DFT results

orthorhombic Ca2LaV2O7 in #36 was studied in r2SCAN, where its cell volume per atom equals 12.0 Å³/atom.
hexagonal La2OSeF2 in #176 was studied in HSE06, where its computed min. direct gap equals 3.59 eV.
Within r2SCAN, the (001) face of orthorhombic KLi2P in #59 is found to have a valence band maximum below the vacuum level of 1.90 eV.
orthorhombic Zr8Ge8Sb2AsTe5 in #35 was studied in r2SCAN, where its shear modulus μ equals 65 GPa and its tensile modulus equals 160 GPa.
trigonal Ta7C6Bi2 in #164 was studied in r2SCAN, where its cell volume per atom equals 14.2 Å³/atom.
Within r2SCAN, tetragonal Sc2Zr3H4S2 in #139 is found to have a cell volume per atom of 13.9 Å³/atom.
Within r2SCAN+U, perovskite Mn2FeSbO6 is found to have a shear modulus μ of 86 GPa and a tensile modulus of 223 GPa.
rhombohedral Sr2Ir5Ga2 in #166 was studied in r2SCAN, where its net magnetic moment μ equals 0.00 Bohr magnetons per atom.
Within r2SCAN+U, monoclinic Mn4CrO8 in #12 is found to have a theoretical density of 4.46 g cm⁻³.
The (201) face of orthorhombic NaLiSnTe2 in #62 was studied in r2SCAN+rVV10, where its surface energy equals 0.32 J/m^2.
Within HSE06, rhombohedral CrVO3 in #161 is found to have a net magnetic moment μ of 0.00 Bohr magnetons per atom.
trigonal Zr8O2N7 in #164 was studied in r2SCAN, where its net magnetic moment μ equals 0.00 Bohr magnetons per atom.
Within r2SCAN, tetragonal BaSi2S5 in #121 is found to have a cell volume per atom of 31.9 Å³/atom.
The (110) face of tetragonal TiTa2V2O10 in #113 was studied in PET-MAD, on structures that it relaxed and DFT didn't (remark: on (110), next to O, Ta and V), where its energy barrier for dissociating gaseous H2 on the surface from a machine learning force field (MLFF), with structures optimised by the same model equals 1.19 eV, its H2 dissociation barrier from the adsorbed state, with energies and relaxed structures from a machine-learned interatomic potential equals 1.64 eV and its transition-state energy E_TS for dissociative adsorption of H2 (ML force field for both relaxation and energies) equals 1.19 eV.
Within PBEsol, orthorhombic Ta3VP4 in #25 is found to have a compression modulus of 211 GPa.
orthorhombic WTeS in #58 was studied in r2SCAN+rVV10, where its cell volume per atom equals 21.8 Å³/atom.